Simulation summary

[rev-vdW-DF2] B(ads) on the Cu (111) facet, 2.0 B atoms/nm², most stable site (remark: this method missed its lab check on pure metals): B adsorbate formation energy relative to BH3(g) less 3/2 H2(g) (negative means exothermic) = 0.97 eV
[r²SCAN ΔSCF on r²SCAN+rVV10 geometries] adsorbate-free Mo(110), O atom (bonded to C, and to 2 Mo of the surface) of intact adsorbed RuCpEt(CO)2, coverage 0.89 per nm² (remark: not checked against measurements): core-level O 1s binding-energy shift (relative to O bonded to C in gaseous RuCpEt(CO)2, after adding the adsorbate-free surface's work function) = -2.76 eV, initial-state part of the O 1s shift (relative to O bonded to C in gaseous RuCpEt(CO)2, after adding the adsorbate-free surface's work function) = 0.32 eV, final-state (screening) part of the O 1s shift (relative to O bonded to C in gaseous RuCpEt(CO)2, after adding the adsorbate-free surface's work function) = -3.08 eV
[r²SCAN+rVV10] H-terminated Si(001)-(2×1), band of the Ge-H stretch of GeH bonded to two Si (one mode per cell) at the reacting site after the step H* + H* → H2(g) (with both atoms from the first of two neighbouring top atoms that aren't dimerised (SiH-H and GeH-H); each site atom also has an outer H), 2.4 nm² cell (remark: the product may have lower forms): d_avg of the bonds involved in the stretching mode = 1.542 Å, Cartesian interatomic force constant along the bond = 15.0 eV/Å²
[DFT-HSE06] HfO2 (Pca2_1), carbon–vacancy complex (C(O)–v(O)), charge -1, spin 1/2, on the O site with 3 Hf at a mean 2.10 Å and the O site with 4 Hf at a mean 2.18 Å, about C1 symmetry, nucleus: C with 4 Hf at 2.08 to 2.17 Å, part of the defect, 4.42 Å from the atom with the most spin (remark: this charge is never the stable one; the electron may be partly the host's own): isotropic ¹³C hyperfine coupling constant = 11.5 MHz, axial component b of the carbon-13 hyperfine tensor (A∥ = a + 2b) = 5.35 MHz, N↑ − N↓ in the atom's Voronoi cell = 0.068 electrons, s contribution to the site's PAW-sphere spin magnetisation = 0.002 electrons, p-projected spin magnetization within the atom's PAW sphere = 0.026 electrons
[DFT-r2SCAN] α-quartz SiO2, gallium–phosphorus complex (Ga(Si)–P(Si)), charge 0, C1 symmetry: average distance between the defect P atom and 4 neighboring O atoms = 1.533 Å, net integrated spin magnetization = 0 μB
[HISS] H_i in the interfacial region of SiO2 on Si(110), 2.2 Å into the Si from interface 1, bonded to 2 Si at charge +1, bonded to 1 Si at charge -1 (remark: one site in one model; one charge is only metastable; the same calculation in HSE06 missed its lab check): (+1/0) charge transition level above the Si VBM = 1.49 eV
[HSE06 on r²SCAN geometries] amorphous phase of In-Ga-Zn-O with 1:3:2 cation stoichiometry, O atom (bonded to 2 Ga and 1 Zn; 3.96 Å from the defect) at an O vacancy (charge +2; the missing O was bonded to 1 In, 1 Ga and 2 Zn; nearest metals In at 2.4 Å, Zn at 2.5 Å, Zn at 2.8 Å, Ga at 3.0 Å and Ga at 3.3 Å) (remark: such values missed their lab check; a learned potential made the glass): ¹⁷O quadrupole coupling constant (C_Q) = 6.16 MHz
[DFT-HSE06] cubic GaSb, tungsten on the gallium site (W(Ga)) (remark: an unsure finite-size correction; spin-orbit coupling matters here, and is left out; less sure for a partly filled d or f shell; a charge may not be stable): (0/1-) thermodynamic transition level above the valence band edge = 0.80 eV, (0/1-) thermodynamic transition level below the conduction band edge = 0.08 eV
[r²SCAN+rVV10//rev-vdW-DF2] AlCl overlayer on Pt(111), 1.29 nm² cell (remark: not checked against measurements): coverage-averaged adsorption energy at 12.4/nm², per adsorbate, negative when stable = -3.36 eV
[RPBE//r²SCAN+rVV10] ScF3(100) slab at its fivefold-coordinated site, reaction Sc(OCH3)* + F* + Si(CH3)3(OCH3)(g) → Sc(OCH3)2* + SiF(CH3)3(g) at a top Sc atom (originally bonded to 5 F), 1.62 nm² cell (remark: not checked against measurements): reaction energy of ligand uptake = 0.31 eV
[HSE06 on r²SCAN geometries] amorphous InGaZnO4 of low density (5.53 g/cm³), Ga atom (bonded to 4 O; 3.24 Å from the defect) at interstitial H (charge +1; as a hydroxyl; nearest metals Zn at 2.6 Å, In at 2.7 Å, In at 2.8 Å, Ga at 3.2 Å and Ga at 3.2 Å) (remark: such values missed their lab check; a learned potential made the glass; includes a lasting rearrangement of the glass): ⁷¹Ga C_Q = 20.5 MHz
[DFT-HSE06] wurtzite AlN (P6_3mc), calcium on the aluminum site (Ca(Al)) (remark: a lower state may be missing; not checked against measurements): zero-phonon line for electron capture in charge state 0 = 4.59 eV, relaxation energy for electron capture in charge state 0 = 0.75 eV, avg. phonon energy (e⁻ capture at q = 0) = 75 meV, lower-bound Huang-Rhys factor for capture of an electron by the defect with charge 0 = 9.9, classical CC-diagram barrier to nonradiative electron trapping by a defect of charge 0 = 4.93 eV, vertical emission energy for radiative electron capture by the 0 state = 3.84 eV
[r²SCAN+rVV10] an adatom of Au on free-standing monolayer 1T-PtSe2: q at EF = E_VBM + Eg/2 = 0.00 e
[r²SCAN ΔSCF on r²SCAN+rVV10 geometries] Al2O3 (amorphous, 7.2 surface OH per nm²), surface Al atom (bonded to 6 O; 2.8 Å below the surface's top heavy atom) (remark: one small patch, and a learned potential made the glass; the surface is metastable, as it has a lower form; its calibration, in a metal, may not carry over): Al 2p3/2 XPS binding energy on the vacuum scale with single-line experimental calibration = 79.67 eV
[DFT-r2SCAN] interstitial H near the interface of SiO2 on Si0.75Ge0.25(001) strained to Si, 0.4 Å into the amorphous SiO2 from interface 1, bonded to 1 Si at charge +1, bonded to 1 Si at charge -1 (remark: one site in one model; shallow levels aren't counted; includes a wider rearrangement of the stack): equilibrium charge state with EF = E_VBM of Si0.75Ge0.25 = 1 e, stable charge state at the CBM of Si0.75Ge0.25 = -1 e
[PBEsol ΔSCF on r²SCAN+rVV10 geometries] β-Si3N4(0001) slab terminated by 6.0 NH2 and 6.0 NH per square nanometer of surface, C atom (in C4H12HfN2; bonded to 3 H and N; one of 4 alike) of the adsorbed product of the step N-H* + N-Hf(NMe2)3* → (N)2Hf(NMe2)2* + HNMe2 (earlier: Hf(NMe2)4 binds at N-H and loses NMe2 as HNMe2), coverage 0.67 per nm² (remark: not checked against measurements; the product may have lower forms): C 1s binding energy shift relative to C bonded to 3 H and one N in gas-phase TDMAH = -1.23 eV